{"compound": "Mn₂AgZn₉", "space_group": "P4/mmm", "method": "r²SCAN", "elastic constant C11 [GPa]": 140, "elastic constant C12 [GPa]": 65.8, "elastic constant C13 [GPa]": 83.6, "elastic constant C33 [GPa]": 127, "elastic constant C44 [GPa]": 64.6, "elastic constant C66 [GPa]": 60.3}